Calculated properties

At the rev-vdW-DF2 level, the reaction Al(CH3)3* → Al(CH3)2* + CH3* on the Al/Co termination of CoAl(110) precovered by CO at 6.6 per nm² (A = 0.91 nm²) (remark: this method puts whole depositions too far uphill; an adsorbed state may be short-lived) shows a reaction energy with each species adsorbed separately of -1.07 eV.
At the r2SCAN+rVV10 level, the reaction NH2* → NH* + H* (decomposition of an adsorbed fragment; the group's H moves to a surface C atom that is bonded to its site) at the two atoms of one dimer (C-NH2 and bare C) on otherwise H-covered diamond(001)-2×1 (1.01 nm² cell) (remark: not checked against measurements) shows a reaction energy ΔE of -0.31 eV.
According to optB88-vdW//rev-vdW-DF2, the reaction Ru(acac)2(CO)2* → Ru(acac)2(CO)* + CO* on Ru(10-11) (acac: acetylacetonate) (remark: this method puts whole depositions too far uphill) has a reaction energy with each species adsorbed separately of -0.93 eV.
At the r2SCAN on r2SCAN+rVV10 geometries level, the reaction Si-O + H2S → Si-SH + H-O of one molecule with one Si-O bond in fluorosilicate glass (SiOF) with 7 atomic percent fluorine (model composition Si36F8O68) (single typical site: bond length 1.61 Å, Si under attack with 4 O neighbors, departing O with 2 Si neighbors and a bond angle of 168°) (remark: the same calculation in r2SCAN+rVV10 missed its lab check on reaction energies; the glass is a bond-switching model) shows an energy change on reaction, starting from the free gas and the gas-free glass (negative when favoured) of 1.31 eV.
According to RPBE//rev-vdW-DF2, the reaction cyclo[C(CH2)CHCHCHCH]* → cyclo[C(CH)CHCHCHCH]* + H* on Rh(100) (remark: not checked against measurements) has a reaction energy with each species adsorbed separately of 0.46 eV.
According to r2SCAN+rVV10//rev-vdW-DF2, the CH3N* → CH3* + N* step on a θ-CuAl2(101) slab with mixed Al/Cu termination (remark: not checked against measurements; the surface itself rearranges) has a reaction energy with each species adsorbed separately of -0.53 eV.
According to RPBE//rev-vdW-DF2, the reaction CH3N* → CH2N* + H* on Al-terminated Ni2Al3(10-11) (remark: not checked against measurements) has a reaction energy with each species adsorbed separately of 0.10 eV.
At the HSE06-D3(BJ)//r2SCAN+rVV10 level, the etch step (*O)2Si(OH)2 + HCl(g) + H2O(g) → (*O)2SiCl(OH) + H2O(g) + H2O(g) (HCl replacing OH, with H2O as the proton's relay) on α-quartz SiO2(0001) with 9.7 Q2 silanols (OH groups) per nm² (cell area 1.44 nm²) (remark: not checked against measurements) shows a reaction energy ΔE = E(separated products) − E(separated reactants) of 0.41 eV, an energy of reaction from the isolated reactants to the adsorbed products, without desorption of -0.27 eV and an energy required to desorb both product molecules into the gas phase of 0.69 eV.
At the optB88-vdW//rev-vdW-DF2 level, the dissociation of adsorbed C2 into 2 C adatoms on Al-terminated NiAl(100) (remark: not checked against measurements) shows a reaction energy with each species adsorbed separately of -1.09 eV.
At the RPBE//rev-vdW-DF2 level, the reaction Ti(CH3CH(CH3)O)* → Ti* + CH3CH(CH3)O* on Si/Ti-terminated C54-TiSi2(131) (axes a < b < c) (remark: this method puts whole depositions too far uphill) shows a reaction energy with each species adsorbed separately of 0.51 eV.
At the r2SCAN+rVV10 level, the etch step (*O)Si(OH)3 + H2O(g) → *OH + Si(OH)4(g) (H2O breaking the last Si-O back bond; once the site has reacted with 2 H2O) on non-crystalline Si2N2O with functional groups at areal densities of 1.7 nm⁻² (NH2), 3.4 nm⁻² (OH) and 3.4 nm⁻² (NH) (reaction site: Si, initial bonds to O: 1.62, 1.62, 1.63 and 1.63 Å, bond broken: 1.62 Å, cell area: 1.18 nm²) (remark: not checked against measurements; its edge-sharing tetrahedra may be unusually reactive; one patch of a glass that a learned potential made; one site of one small amorphous model; the surface is metastable, as it has a lower form) shows a reaction energy ΔE_r (free reactants → free products) of 0.89 eV, a ΔE_rxn from isolated reactants to adsorbed products (before desorption) of -0.21 eV and a desorption energy E_des of the volatile product of 1.10 eV.
At the r2SCAN+rVV10//rev-vdW-DF2 level, the reaction Ta((CH3)3CN)(N(CH3)2)(NH)* + H* → Ta((CH3)3CN)(NH)* + HN(CH3)2* on N-terminated ε-TaN(10-11) (remark: this method puts whole depositions too far uphill) shows a reaction energy with each species adsorbed separately of 1.27 eV.